Computed values

Within r²SCAN on r²SCAN+rVV10 geometries, a C atom (in C6H20HfN3O3Sn; bonded to 3 H and N; C-N 1.45 Å; one of 4 alike) of the adsorbed product of the step Sn-O-H* + Hf(NMe2)4 → Sn-O-Hf(NMe2)3* + HNMe2 (earlier: SnCl4 binds at O-H and loses Cl as HCl, then H2O replaces the grafted group's Cl with OH, releasing HCl (three times)) on α-cristobalite SiO2(101) surface with 4.9 single silanol groups per nm² (surface coverage 0.61 nm⁻²) (remark: the product may have lower forms) is found to have a net Bader charge of the carbon atom in the ground state of 0.40 e, a net Bader charge of the core-ionized carbon atom, core-hole charge included of -0.76 e, a ΔN_Bader of the adsorbate (core-hole state minus ground state, overestimates charge transfer) of 0.07 and a highest minus lowest initial-state C 1s core-level shift (CLS) among like atoms of 0.21 eV.
Within r²SCAN on r²SCAN+rVV10 geometries, a C atom (bonded to 3 H and Pt; 4.3 Å above the adsorbate-free surface's top heavy atom; one of 2 alike) of intact adsorbed Pt(MeCp)Me3 on Ir(111), with a quarter layer of O in fcc hollows (2×2) (coverage 0.98 per nm²) (remark: a charge-transfer final state, so the main line may lie higher) is found to have a net Bader charge of the core-ionized carbon atom, core-hole charge included of -1.03 e and a ΔN_Bader of the adsorbate (core-hole state minus ground state, overestimates charge transfer) of 0.62.
A C atom (in C2H6Al; bonded to 3 H and Al, and to Ru of the surface) of reacted AlMe3 (split into C2H6Al (on O and Ru) and CH3 (on Ru)) on Ru(0001) surface with a 1/4 ML p(2×2) oxygen adlayer in hcp hollow sites (surface coverage 0.99 nm⁻²) was studied in r²SCAN on r²SCAN+rVV10 geometries (remark: other products may be lower), where its net Bader charge of the carbon atom in the ground state equals -0.74 e, its net Bader charge of the core-ionized carbon atom, core-hole charge included equals -1.39 e and its ΔN_Bader of the adsorbate (core-hole state minus ground state, overestimates charge transfer) equals 0.46.
Within r²SCAN on r²SCAN+rVV10 geometries, a C atom (bonded to H and 2 C; one of 4 alike) of intact adsorbed benzotriazole on bare α-Al2O3(0001) (coverage 0.73 per nm²) is found to have a net Bader charge of the carbon atom in the ground state of 0.06 e and a highest minus lowest initial-state C 1s core-level shift (CLS) among like atoms of 0.14 eV.
A C atom (in C8H24N4Ta; bonded to 3 H and N; one of 8 alike) of the adsorbed product of the step Ta(NMe2)5 → Ta(NMe2)4* + NMe2* on bare, unpassivated amorphous InGaZnO4 (surface coverage 0.86 nm⁻²) was studied in r²SCAN on r²SCAN+rVV10 geometries (remark: one small patch, and a learned potential made the glass; the product may have lower forms), where its net Bader charge of the carbon atom in the ground state equals 0.41 e, its net Bader charge of the core-ionized carbon atom, core-hole charge included equals -0.77 e, its ΔN_Bader of the adsorbate (core-hole state minus ground state, overestimates charge transfer) equals 0.13 and its highest minus lowest initial-state C 1s core-level shift (CLS) among like atoms equals 0.56 eV.
Within r²SCAN on r²SCAN+rVV10 geometries, a C atom (in C5H13O2Si; bonded to 3 H and O; one of 2 alike) of the adsorbed product of the step Si-H* + Si(nPr)(OMe)3 → Si-Si(nPr)(OMe)2* + MeOH on hydrogen-passivated Si(100)-2×1 surface with a single H on every dimer atom (surface coverage 0.85 nm⁻²) (remark: the product may have lower forms) is found to have a net Bader charge of the carbon atom in the ground state of 0.48 e, a net Bader charge of the core-ionized carbon atom, core-hole charge included of -0.58 e, a ΔN_Bader of the adsorbate (core-hole state minus ground state, overestimates charge transfer) of 0.34 and a highest minus lowest initial-state C 1s core-level shift (CLS) among like atoms of 0.05 eV.
A C atom (bonded to 3 H and Si; one of 3 alike) of intact adsorbed SiMe3(OH) on CoSi2(111) without adsorbates, its outer trilayer consisting of one Co plane between two Si planes (surface coverage 0.91 nm⁻²) was studied in r²SCAN on r²SCAN+rVV10 geometries, where its net Bader charge of the carbon atom in the ground state equals -0.76 e and its highest minus lowest initial-state C 1s core-level shift (CLS) among like atoms equals 0.27 eV.
Within r²SCAN on r²SCAN+rVV10 geometries, a C atom (bonded to O and 2 C) of gaseous phenol (molecule in isolation) is found to have a net Bader charge of the carbon atom in the ground state of 0.47 e and a net Bader charge of the core-ionized carbon atom, core-hole charge included of -0.65 e.
Within r²SCAN on r²SCAN+rVV10 geometries, a C atom (in C2H6N; bonded to 3 H and N; one of 2 alike) of the adsorbed product of the step SiMe3(NMe2) → SiMe3* + NMe2* on bare bixbyite In2O3(111) (coverage 0.56 per nm²) (remark: the product may have lower forms) is found to have a net Bader charge of the carbon atom in the ground state of 0.39 e, a net Bader charge of the core-ionized carbon atom, core-hole charge included of -0.75 e, a ΔN_Bader of the adsorbate (core-hole state minus ground state, overestimates charge transfer) of 0.22 and a highest minus lowest initial-state C 1s core-level shift (CLS) among like atoms of 0.34 eV.
A C atom (bonded to O and Cr; one of 2 alike) of intact adsorbed Cr(CO)6 on pristine RuAl(110) (surface coverage 1.00 nm⁻²) was studied in r²SCAN on r²SCAN+rVV10 geometries (remark: at best metastable, as a reacted form is lower), where its net Bader charge of the carbon atom in the ground state equals 0.95 e, its net Bader charge of the core-ionized carbon atom, core-hole charge included equals 0.29 e and its ΔN_Bader of the adsorbate (core-hole state minus ground state, overestimates charge transfer) equals 0.93.
C migration by the interstitial mechanism in Ni2Al3 [P-3m1] (at the highest saddle for diffusion within the (001) plane, C next to 2 Al and 2 Ni) was studied in r²SCAN, where its Bader charge on C equals -1.92 e and its volume of the C atom's Bader basin equals 15.0 Å^3.
A C atom (bonded to 2 F and 2 C; one of 4 alike) of intact adsorbed octafluorocyclobutane on clean monoclinic HfO2(-111) surface (surface coverage 0.76 nm⁻²) was studied in r²SCAN on r²SCAN+rVV10 geometries, where its net Bader charge of the carbon atom in the ground state equals 1.32 e, its net Bader charge of the core-ionized carbon atom, core-hole charge included equals 0.41 e, its ΔN_Bader of the adsorbate (core-hole state minus ground state, overestimates charge transfer) equals 0.08 and its highest minus lowest initial-state C 1s core-level shift (CLS) among like atoms equals 0.23 eV.
Within r²SCAN on r²SCAN+rVV10 geometries, a C atom (bonded to 3 H and C; one of 3 alike) of intact adsorbed AlEt3 on bare NiAl(110) (coverage 1.08 per nm²) is found to have a net Bader charge of the carbon atom in the ground state of 0.03 e and a highest minus lowest initial-state C 1s core-level shift (CLS) among like atoms of 0.37 eV.
Within r²SCAN on r²SCAN+rVV10 geometries, a C atom (bonded to 3 H and C) of intact adsorbed BuSH on 0.5 ML O(3-fold hollow)/Mo(110)-(2×1) (surface coverage 0.89 nm⁻²) (remark: at best metastable, as a reacted form is lower; the hole is probably overscreened in this small cell) is found to have a net Bader charge of the core-ionized carbon atom, core-hole charge included of -1.11 e and a ΔN_Bader of the adsorbate (core-hole state minus ground state, overestimates charge transfer) of 0.30.
Within r²SCAN on r²SCAN+rVV10 geometries, a C atom (bonded to 3 F and C; one of 4 alike) of gaseous bis(hexafluoroacetylacetonato)palladium (Pd(hfac)2) (isolated molecule) is found to have a net Bader charge of the carbon atom in the ground state of 1.90 e and a net Bader charge of the core-ionized carbon atom, core-hole charge included of 0.90 e.
A C atom (bonded to 3 H and C; one of 4 alike) of gaseous diisopropylamine (HNiPr2) (molecule in isolation) was studied in r²SCAN on r²SCAN+rVV10 geometries, where its net Bader charge of the carbon atom in the ground state equals -0.01 e and its net Bader charge of the core-ionized carbon atom, core-hole charge included equals -1.11 e.
A C atom (bonded to H and 2 C; one of 5 alike) of intact adsorbed aniline on bare Ge(100), with buckled dimers (p(2×2)) (coverage 0.78 per nm²) was studied in r²SCAN on r²SCAN+rVV10 geometries, where its net Bader charge of the carbon atom in the ground state equals -0.07 e and its highest minus lowest initial-state C 1s core-level shift (CLS) among like atoms equals 0.17 eV.
A C atom (bonded to 3 H and C; one of 6 alike) of gaseous triisopropoxyborane (B(OiPr)3) (isolated molecule) was studied in r²SCAN on r²SCAN+rVV10 geometries, where its net Bader charge of the carbon atom in the ground state equals -0.04 e and its net Bader charge of the core-ionized carbon atom, core-hole charge included equals -1.10 e.
Within r²SCAN, C migration by the interstitial mechanism in Rh [Fm-3m] (at the highest saddle for diffusion in three dimensions, C next to 4 Rh) is found to have a Bader charge on C of -0.42 e and a volume of the C atom's Bader basin of 6.9 Å^3.
A C atom (bonded to 3 H and Si; one of 3 alike) of intact adsorbed SiMe3Cl on adsorbate-free Cu (111) facet (surface coverage 1.14 nm⁻²) was studied in r²SCAN on r²SCAN+rVV10 geometries, where its net Bader charge of the carbon atom in the ground state equals -0.78 e and its highest minus lowest initial-state C 1s core-level shift (CLS) among like atoms equals 0.16 eV.
A C atom (in C3H9Si; bonded to 3 H and Si, and to Ti of the surface) of reacted SiHMe3 (split into C3H9Si (on Si and Ti) and H (on Si and Ti)) on clean C54-TiSi2(001) (surface coverage 0.64 nm⁻²) was studied in r²SCAN on r²SCAN+rVV10 geometries (remark: the thin slab distorts; the surface is metastable, as it has a lower form; other products may be lower), where its net Bader charge of the carbon atom in the ground state equals -0.84 e, its net Bader charge of the core-ionized carbon atom, core-hole charge included equals -1.46 e and its ΔN_Bader of the adsorbate (core-hole state minus ground state, overestimates charge transfer) equals 0.61.
A C atom (in C5H9N2, which has no bond to the surface; bonded to 3 H and N; one of 2 alike) of reacted 1,3-dimethylimidazol-2-ylidene (turned into C5H9N2 (with H from the slab, with no bond to the surface)) on 4H-SiC(0001) surface whose top silicon atoms each carry one chemisorbed OH (surface coverage 1.02 nm⁻²) was studied in r²SCAN on r²SCAN+rVV10 geometries (remark: an idealized termination; other products may be lower), where its net Bader charge of the carbon atom in the ground state equals 0.33 e, its net Bader charge of the core-ionized carbon atom, core-hole charge included equals -0.75 e, its ΔN_Bader of the adsorbate (core-hole state minus ground state, overestimates charge transfer) equals 0.08 and its highest minus lowest initial-state C 1s core-level shift (CLS) among like atoms equals 0.18 eV.
A C atom (in C3H9Si; bonded to 3 H and Si; one of 3 alike) of the adsorbed product of the step O-H* + SiMe3(NMe2) → O-SiMe3* + HNMe2 on hydroxylated β-Ga2O3(010), with 5.8 terminal OH and 5.8 bridging OH per nm² (coverage 0.73 per nm²) was studied in r²SCAN on r²SCAN+rVV10 geometries (remark: the product may have lower forms), where its net Bader charge of the carbon atom in the ground state equals -0.73 e, its net Bader charge of the core-ionized carbon atom, core-hole charge included equals -1.42 e, its ΔN_Bader of the adsorbate (core-hole state minus ground state, overestimates charge transfer) equals 0.09 and its highest minus lowest initial-state C 1s core-level shift (CLS) among like atoms equals 0.16 eV.
Within r²SCAN on r²SCAN+rVV10 geometries, a C atom (in C6H18N3Si; bonded to 3 H and N; one of 6 alike) of reacted SiH(NMe2)3 (split into C6H18N3Si (on Co) and H (on Co)) on adsorbate-free Co (0001) facet (surface coverage 1.19 nm⁻²) (remark: other products may be lower) is found to have a net Bader charge of the carbon atom in the ground state of 0.42 e and a highest minus lowest initial-state C 1s core-level shift (CLS) among like atoms of 0.37 eV.